Calculated properties

wurtzite CoO(0001) with 5.7 bridging OH per nm² (a model of cobalt's native oxide), reaction [C5H7O2]* + Ru(EtCp)2 → EtCp* + [C5H7O2]Ru(EtCp)* (Ru(EtCp)2 = bis(ethylcyclopentadienyl)ruthenium) at a full inhibitor layer of acetylacetone (enol) (bound by Hacac + OH* → C5H7O2* + H2O; 2.8 per nm²), 1.40 nm² cell, gas at 10 Pa / transition-state theory on rev-vdW-DF2//r2SCAN+rVV10 (remark: not checked against measurements; a structure isn't fully relaxed; from a constrained structure, not a true saddle; this method nearly closes the oxide's gap; with estimated vibrations) / log10 of the forward rate constant from the adsorbed state (s⁻¹) at 250 °C: -43.0
methylated amorphous SiO2 (a model of SiOCH), with 2.8 Si-CH3 and 1.4 OH per nm², reaction iPrOH → OiPr* + H* (by O-H scission, opening one of the surface's Si-O bonds; iPrOH = isopropanol), 1.45 nm² cell, gas at 10 Pa / transition-state theory on ωB97M-V//r2SCAN+rVV10 (remark: r2SCAN+rVV10 missed its lab check on sticking probabilities; one patch of a glass that a learned potential made; the slab may have a lower form; with estimated vibrations) / log10 of the forward rate constant from the adsorbed state (s⁻¹) at 250 °C: -2.6
amorphous HfO$_2$ surface bearing 6.7 OH groups per nm², reaction [C4H10N]* + HfCl4 → Cl* + [C4H10N]HfCl3 at a full inhibitor layer of butylamine (bound by BuNH2 + OH* → C4H10N* + H2O; 4.2 per nm²), less one molecule per cell,, 1.19 nm² supercell, gas pressure 10 Pa / transition-state theory on ωB97M-V//r2SCAN+rVV10 (remark: not checked against measurements; from a constrained structure, not a true saddle; one patch of a glass that a learned potential made; the constraint may raise the top; the products lie above the transition state; with estimated vibrations) / log10 of the forward rate constant from the adsorbed state (s⁻¹) at 250 °C: 2.4
bare TiN(100), reaction SiMe2(NMe2)2 → C6H17N2Si* + H* (by C-H scission, with the H going to the surface's N; SiMe2(NMe2)2 = bis(dimethylamino)dimethylsilane), 1.16 nm² cell, gas at 10 Pa / transition-state theory on rev-vdW-DF2//r2SCAN+rVV10 (remark: this method missed its lab check on sticking probabilities; with estimated vibrations) / log10 of the forward rate constant from the adsorbed state (s⁻¹) at 250 °C: -0.6
amorphous Al2O3 with 7.2 OH per nm², reaction O-[C3H9Si]* + MoO2Cl2 → O-MoO2Cl* + [C3H9Si]Cl at a full inhibitor layer of (diethylamino)trimethylsilane (bound by SiMe3(NEt2) + H* → SiC3H9* + C4H11N; 2.7 per nm²), less one molecule per cell,, 1.11 nm² cell, gas at 10 Pa / transition-state theory on HSE06-D3(BJ)//r2SCAN+rVV10 (remark: not checked against measurements; one patch of a glass that a learned potential made; the slab has a lower form; with estimated vibrations) / log10 of the forward rate constant from the adsorbed state (s⁻¹) at 400 °C: 1.3
hydroxylated monoclinic ZrO$_2$($\bar{1}$11) facet bearing 4.5 bridging OH groups per square nanometer, reaction [C5H7O2]* + Ru(tmm)(CO)3 → [C5H7O2]Ru(tmm)(CO)2* + CO (Ru(tmm)(CO)3 = tricarbonyl(trimethylenemethane)ruthenium) at a full inhibitor layer of acetylacetone (enol) (bound by Hacac + OH* → C5H7O2* + H2O; 3.0 per nm²), less one molecule per cell,, 1.33 nm² supercell, gas pressure 10 Pa / transition-state theory on ωB97M-V//r2SCAN+rVV10 (remark: not checked against measurements; from a constrained structure, not a true saddle; the reference layer relaxed to a lower form; with estimated vibrations) / log10 of the forward rate constant from the adsorbed state (s⁻¹) at 250 °C: -8.8
clean copper (110) surface, reaction BuSH → SH* + C4H9* (BuSH = butanethiol), 1.08 nm² supercell, gas pressure 10 Pa / transition-state theory on optB88-vdW//r2SCAN+rVV10 (remark: r2SCAN+rVV10 missed its lab check on sticking probabilities; with estimated vibrations) / log10 of the forward rate constant from the adsorbed state (s⁻¹) at 250 °C: 3.4
Si(110), with one H on each top Si atom, reaction Si-H* + MoO2Cl2 → Si-Cl* + MoHO2Cl, 1.25 nm² cell, gas at 10 Pa / transition-state theory on rev-vdW-DF2//r2SCAN+rVV10 (remark: this method missed its lab check on sticking probabilities; with estimated vibrations) / log10 of the forward rate constant from the adsorbed state (s⁻¹) at 250 °C: -0.3
clean ruthenium (0001) surface, reaction Ru(tmm)(CO)3 → Ru(tmm)(CO)2* + CO* (Ru(tmm)(CO)3 = tricarbonyl(trimethylenemethane)ruthenium) at a full inhibitor layer of butylphosphonic acid (bound by BuPO3H2 → PC4H10O3* + ½ H2; 5.7 per nm²), less one molecule per cell,, 1.57 nm² supercell, gas pressure 10 Pa / transition-state theory on optB88-vdW//r2SCAN+rVV10 (remark: not checked against measurements; from a constrained structure, not a true saddle; the inhibitors move aside, over an unknown barrier; the reference layer relaxed to a lower form; with estimated vibrations) / log10 of the forward rate constant from the adsorbed state (s⁻¹) at 250 °C: -23.8
amorphous Si3N4 with 4.3 NH2 and 4.3 NH per nm², reaction [C5H7O2]* + MoCl5 → Cl* + [C5H7O2]MoCl4 at a full inhibitor layer of acetylacetone (enol) (bound by Hacac + NH2* → C5H7O2* + NH3; 3.4 per nm²), less one molecule per cell,, 1.16 nm² cell, gas at 10 Pa / transition-state theory on optB88-vdW//r2SCAN+rVV10 (remark: not checked against measurements; its edge-sharing tetrahedra may be unusually reactive; one patch of a glass that a learned potential made; the slab has a lower form; with estimated vibrations) / log10 of the forward rate constant from the adsorbed state (s⁻¹) at 400 °C: -10.8
bare W(110), reaction [S]* + Ta(NtBu)(NMe2)3 → NMe2* + [S]Ta(NtBu)(NMe2)2 (Ta(NtBu)(NMe2)3 = (tert-butylimido)tris(dimethylamido)tantalum) at a full inhibitor layer of butanethiol (bound by BuSH → C4H9* + S* + ½ H2; 2.7 per nm²), less one molecule per cell,, 1.48 nm² cell, gas at 10 Pa / transition-state theory on rev-vdW-DF2//r2SCAN+rVV10 (remark: not checked against measurements; with estimated vibrations) / log10 of the forward rate constant from the adsorbed state (s⁻¹) at 250 °C: 8.4
Co(0001), with a full layer of H in fcc hollows, reaction BuSH → SH* + C4H9* (BuSH = butanethiol), 0.84 nm² cell, gas at 10 Pa / transition-state theory on rev-vdW-DF2//r2SCAN+rVV10 (remark: this method missed its lab check on sticking probabilities; with estimated vibrations) / log10 of the forward rate constant from the adsorbed state (s⁻¹) at 250 °C: -6.4